Calculated properties

When monoclinic TiVS₄ (P2/m) is calculated with DFT-LDA, the magnetization M is 0.0 Bohr magnetons per atom. When triclinic Mn₃V₂O₈ (P1̄) is calculated with r²SCAN+rVV10, the magnetization M is 1.2 Bohr magnetons per atom.